Calculated properties

SiO2(101) (α-cristobalite, 4.9 single silanols/nm²), band of the antisymmetric Hf-O stretch of O bonded to C and Hf (one mode per cell) at the reacting site after the step O-H* + Hf(OEt)4 → O-Hf(OEt)3* + EtOH, 1.6 nm² per periodic cell
functional: r²SCAN+rVV10
remark: the product may have lower forms
bond length averaged over the stretching bonds: 1.924 angstrom
Cartesian force constant of the bonded pair projected onto the bond axis: 22.2 eV/Å²
proportion of the band due to the named motion: 68 %